First-principles data

AlCs2HF4 (P4/mmm) by r2SCAN meta-GGA → heat of formation -2.85 eV per atom
UPt8 (I4/mmm), neutral Pt vacancy, Pt-rich by r2SCAN meta-GGA → formation energy E_f 0.78 eV